Calculated properties

We ran CCSD(T)//ωB97X-D3(BJ) on Cl atom elimination from ReCl5 upon gas-phase electron capture to leave the ReCl4⁻ anion (remark: not checked against measurements; a large triples correction) and found that its 0 K thermochemical threshold energy is -1.06 eV.
When a defect pair of a C-on-O substitution and a Ta-on-Hf substitution in ordered Hf0.5Zr0.5O2 (Pc) (polar orthorhombic phase, Hf and Zr in alternate (001) planes, charge 0, spin 1/2, on the O site with 2 Hf and 1 Zr at a mean 2.11 Å, about C1 symmetry, nucleus: O with 2 Hf at 2.05 to 2.15 Å and 1 Zr at 2.14 Å, 2.72 Å from the atom with the most spin) is calculated with HSE06 (remark: this charge is never the stable one), the atomic p spin population ρp (PAW sphere) is 0.030 electrons.
We ran r2SCAN+rVV10 on the etch step *Ni + *Br → NiBr(g) (the Ni is an adatom, and takes Br from the terrace) on Ni(111) with 1.2 Br per nm² on its terrace (0.83 nm² cell) and found that its Ni-Br separation at the saddle point (bond formed in the reaction) is 2.79 angstrom, its Ni–Br separation at the saddle point (shortest of 3 bonds broken in the reaction) is 2.52 angstrom, its length of the longest of 3 scissile Ni-Br bonds in the transition-state geometry is 2.56 angstrom and its lower bound on the magnitude of the transition-state imaginary frequency is 71 cm^-1.
We ran DD-r2SCAN on B on Be's site in wurtzite BeO (P63mc) (net spin 0 μB at charge -3 and 1 μB at charge -4, in a metastable form at charge -3) (remark: the same atoms are lower as another defect; an unsure charge correction; such values missed their lab check) and found that its emission FWHM at 0 K for hole capture in charge state -4 is 0.74 eV.
We ran HSE06 on r2SCAN geometries on an Rh atom inserted into amorphous Nb2O5 (q = +2, EF = Eg/2 above the VBM, average of the lowest-energy sites of all cells) (remark: not checked against measurements; a learned potential made the glass) and found that its insertion energy relative to an isolated Rh atom is -4.72 eV.
When an O atom (neighbours Ga at 1.86 Å (which has 5 O), Ga at 1.87 Å (5 O), In at 2.18 Å (5 O); 3.97 Å from the defect) at interstitial H (charge -1; as H on metal; nearest metals In at 1.8 Å, In at 1.9 Å, Ga at 2.8 Å, In at 3.1 Å and In at 3.4 Å) in indium gallium oxide (amorphous, 3 In per 1 Ga) is calculated with LAK on r2SCAN geometries (remark: such values missed their lab check; a learned potential made the glass; usually not the lowest form at this charge), the ¹⁷O quadrupole coupling constant (C_Q) is 5.16 MHz and the ηQ is 0.34.
We ran r2SCAN+rVV10 on the reaction Si-Si + CH3OH → Si-OCH3 + H-Si of one molecule with one Si-Si bond in hydrogenated amorphous silicon, with 10% H (modelled as H12Si108) (at the bond with the lowest transition state found) (remark: barely checked against measurements; a learned potential made the glass; probably about 0.2 eV too low, to judge by coupled cluster on molecules; includes the molecule's move from another atom, where it may react more easily) and found that its E_act with respect to the molecule's most favorable state next to the bond is 0.96 eV.
When the band of the Ru-O stretch of O bonded to Ru and W (one mode per cell) at the reacting site after the step WF6 → WF5* + F* on (2×2)-O/Ru(0001), 0.25 ML in hcp hollow sites (in-plane cell area of 1.0 nm²) is calculated with r2SCAN+rVV10 (remark: such values missed their lab check in r2SCAN+rVV10; the product may have lower forms), the harmonic vibrational frequency is 393 cm^-1.
We ran PBEsol on rescaled r2SCAN geometries on cleavage through a sheet of Si on Al sites in the (10-10) plane of AlN (P63mc) (wurtzite structure, 1.62 Si per nm² or 1 per 4 primitive cells of the plane, neutral cell, cut between atomic planes 1.79 Å apart, with Al and N outermost on both sides) (remark: not checked against measurements) and found that its change in work of separation per Si solute atom vs. the undoped crystal, without surface relaxation is -2.18 eV, its peak cohesive stress in unrelaxed cleavage, approximated by the stress at r2SCAN's peak-stress opening is 39.5 GPa and its peak traction change Δσ_max/σ_max,0 relative to the pure crystal (estimated at the r²SCAN peak opening) is -6.2 %.
When the dissociation of adsorbed MoOBr into adsorbed MoBr and adsorbed O on the Si-terminated (110) surface of Mo3Si precovered with 8.9 O per nm² (in-plane cell area 1.35 nm²) is calculated with harmonic transition-state theory on r2SCAN+rVV10//rev-vdW-DF2 (remark: the same calculation in rev-vdW-DF2 missed its lab check on clean surfaces' barriers; the surface itself rearranges; the layer rearranges into a lower form than its reference; the layer has a lower arrangement that the search missed; the layer rearranges into a higher form than its reference, and a lower one may exist), the log10(k_rev/s⁻¹) at 300 °C, per site at unit coverages is 7.7.
When a Sc-on-Hf substitution in ferroelectric orthorhombic hafnium oxide (charge 0, spin 1/2, about C1 symmetry, nucleus: O with 3 Hf at 2.10 to 2.19 Å and 1 Sc at 2.31 Å, 2.77 Å from the atom with the most spin) is calculated with r2SCAN on HSE06 geometries (remark: a lower, rearranged state exists; the electron may be partly the host's own), the ¹⁷O quadrupole coupling constant is -1.55 MHz and the Voronoi atomic spin population ρ is 0.023 electrons.
When cyclo[CH2CH2CH2CHCH]* → cyclo[CH2CH2CHCHCH]* + H* on the Si-terminated HfSi(210) surface (b < c < a setting) is calculated with harmonic transition-state theory on r2SCAN+rVV10//rev-vdW-DF2 (remark: the same calculation in rev-vdW-DF2 missed its lab check on barriers), the log10 kf(200 °C) in s⁻¹ is 4.1, the log10 kf(300 °C) in s⁻¹ is 5.5, the log10 kf(400 °C) in s⁻¹ is 6.5, the log10(k_rev/s⁻¹) at 300 °C, per site at unit coverages is 9.3 and the log10 of the reactive sticking probability at 300 °C is -2.9.
We ran optB86b-vdW on a 5-layer stack of WS2 in AbA BcB AbA BaB CbC stacking (sites lettered from the bottom, anions in capitals) (remark: not checked against measurements; this method probably binds layers somewhat too strongly) and found that its interlayer binding energy Eb per interface is 25.18 meV/Å².
When Ta(NtBu)(NEt2)3 adsorbed on bare Pt(111) (non-dissociative adsorption, θ = 0.60 nm⁻²) is calculated with r2SCAN+rVV10, the distortion energy of the surface on adsorption is 0.37 eV, the energy cost of distorting the adsorbate from its free geometry to its adsorbed geometry is 4.47 eV, the E_int between the deformed adsorbate and surface is -8.44 eV and the nonlocal dispersion contribution to the adsorption energy is -1.98 eV.
We ran HSE06 on r2SCAN geometries on H interstitial at the perfect screw dislocation in silicon carbide (SiC) (F-43m) (Burgers vector 1/2⟨110⟩, line along ⟨110⟩, core structure: glide set, reconstructed with a double period, one defect per 12.3 Å of line) (remark: not checked against measurements) and found that its ground-state charge of the core-segregated defect with EF at the middle of the band gap is 1 e, its most stable charge state in the bulk with the Fermi level at mid-gap is 1 e, its core-site defect level (+1/0) above bulk Ev is 1.63 eV, its core-site defect level (0/-1) above bulk Ev is 2.02 eV and its (+1/-1) transition level above the bulk valence band maximum for the defect in bulk material is 1.75 eV.
We ran r2SCAN on a Be-on-In substitution in c-indium oxide (C1 geometry, q = -1) and found that its average distance between the defect Be atom and 3 neighboring O atoms is 1.626 angstrom and its net spin magnetic moment is 0 μ_B.
When a metal with a share of the trapped electrons at an O vacancy holding one H (charge -1; with two electrons trapped on metals) in InGaZnO4 (amorphous, quench rate = 3 K/ps) is calculated with LAK on r2SCAN geometries (remark: such values missed their lab check, which had only other elements; a learned potential made the glass; some sites may ionize in a larger cell; some sites include a lasting rearrangement of the glass; most sites are probably less stable than at charge +1), the average magnitude of C_Q = e²qQ/h for ¹¹⁵In over the 6 sites with In–O coordination number 5 is 205 MHz.
We ran HISS on Se on O's site in β-Ga2O3 (C2/m) (on the O site with 3 Ga neighbours at a mean 1.91 Å, net spin 1 μB at charge +3 and 0 μB at charge +2) (remark: one charge is never the lowest (negative U); the host also self-traps holes; such barriers missed their lab check, and real ones can be far lower) and found that its classical barrier for hole capture at charge state +2 (configuration-coordinate diagram) is 0.00 eV and its nonradiative hole capture barrier in the Marcus approximation, charge state +2 before capture is 0.00 eV.
We ran r2SCAN on rhodium segregated at the Cu(111)∥Ru(0001) coincidence interface (Γ = 1/0.72 atoms/nm², 13:12 interface supercell, twisted by 16.1°, Ru lattice strained -2.7% and -2.7%) (remark: this method missed its lab check; an idealized interface, with no sites tried inside the Ru; the conductor would break within itself first) and found that its Rice-Wang embrittlement energy per solute atom, signed negative for embrittlers and positive for cohesion enhancers, solute ending up on the Ru fracture surface is 1.00 eV and its solute-induced change in work of separation, with the solute on the Ru side after fracture is 0.22 J m⁻².
We ran PBEsol on r2SCAN+rVV10 geometries on a polar o-phase (Pca21) ZrO2 (111) film with 6 layers of metal ions and vacuum on both sides (polar axis c, with 1 × (OH⁻ added on the positive face and H⁺ added on the negative face), doped with 1 La for Zr and 1 interstitial H per 46 Å² cell, dopants in the outermost cation layer at the polarization's positive face) (remark: not checked against measurements) and found that its dopant solution energy (H2O and hexagonal La2O3 consumed, monoclinic ZrO2 formed) is -2.048 eV per La.
We ran r2SCAN on an O atom (bonded to 1 Ga and 2 Zn; 3.18 Å from the defect) at an O vacancy holding two H (charge +2; as one H on metal and a hydroxyl; the missing O was bonded to 4 Zn; nearest metals Zn at 1.9 Å, Zn at 1.9 Å, Zn at 2.3 Å, Zn at 2.9 Å and Zn at 3.1 Å) in gallium zinc oxide (amorphous, 1 Ga per 5 Zn) (remark: not checked against measurements; a learned potential made the glass; without the cell's charged background, about 0.2 eV higher per unit of positive charge; with the core hole its sign may differ) and found that its O 1s binding energy shift without final-state effects, relative to the O average in the defect-free film is 0.03 eV and its defect-induced initial-state shift in the O 1s binding energy of the same atom is 0.23 eV.
We ran optB88-vdW on rev-vdW-DF2 geometries on an ordered monolayer of the alcohol C12H26O (R-OH → RO* + H*, R = dodecyl, H* on a surface anion) on clean rutile TiO2(110) (molecules packed at 3.49 per nm², 2 to a cell) (remark: this kind of calculation missed its lab check; sensitive to the slab's thickness; such changes were mostly too negative; protons moved, so the layer isn't quite the equation's product) and found that its WF shift vs. uncoated substrate (flat-band vacuum-level step) is -1.68 eV.
When randomly placed Mg atoms on Al sites in CuAl2 (I4/mcm) (6.2 per 100 lattice sites, or 9% of the Al sites) is calculated with PBEsol, the typical spacing from one magnesium atom to the closest other magnesium atom is 3.77 angstrom, the typical distance d(Mg–Cu) to the closest Cu atom is 2.62 angstrom, the typical distance d(Mg–Al) to the closest Al atom is 2.86 angstrom, the typical spacing from one copper atom to the closest other copper atom is 2.40 angstrom, the typical distance d(Cu–Al) to the closest Al atom is 2.53 angstrom and the typical spacing from one aluminum atom to the closest other aluminum atom is 2.71 angstrom.
We ran optB88-vdW//rev-vdW-DF2 on the reaction Rh(CH2CHCH2)3* → Rh(CH2CHCH2)2(CH2CHCH)* + H* on Rh(111) precovered with 7.6 CO per nm² (1.57 nm² cell) (remark: the same calculation in rev-vdW-DF2 missed its lab check on clean surfaces' barriers; any barrier to entering the layer is left out) and found that its ETS relative to the gas-phase reactant is -1.51 eV.